Simulation summary

A neutral missing Pt atom (v_Pt) in WMoPt2 (P4/mmm) (supercell of 32 atoms) was studied in r²SCAN+SOC (remark: doubtful: the average over energy may be far from the value at the Fermi level itself, and can even change the other way), where its density of electronic states g(E) within roughly 0.4 eV on either side of the Fermi level equals 0.684 states/eV per atom.

The (010) surface of La3In2Ga2 (C2/m) (10.4 Å film) was studied in r2SCAN, where its average nearest-neighbor distance equals 2.903 Å, its geometric slab thickness excluding atomic radii equals 8.707 Å and its minimum interatomic distance equals 2.523 Å.

A neutral Mo vacancy in HfMoSi4 (P4/mmm) (24-atom cell, from the pure elements) was studied in LAK (remark: doubtful: it includes the strain energy of another functional's geometry), where its formation energy E_f equals 4.54 eV.

the Hf3NbC2Si2(11-20) surface (P3m1) (slab thickness = 8.0 Å) was studied in TM, where its E_vac − EF equals 3.54 eV.

Within r2SCAN, Ca6NiSb2 (P-62m) is found to have a unit cell dimension a of 8.298 Å, a cell parameter along the c axis of 4.472 Å, a D_calc of 3.379 g cm⁻³, an average nearest-neighbor distance of 3.172 Å and a minimum interatomic distance of 3.010 Å.

Within PBEsol, ZrRhAs (Pnma) is found to have an incompressibility of 196 GPa.

brannerite-type UTi2O6 was studied in PBEsol+U, where its maximum local spin moment equals 1.623 Bohr magnetons.

A (001) film of Sc6Ag5Sn (about 7 Å thick ({110} on the underlying cubic axes), with Mg for the outermost Ag) was studied in HSEsol, where its computed Eg equals 0.00 eV.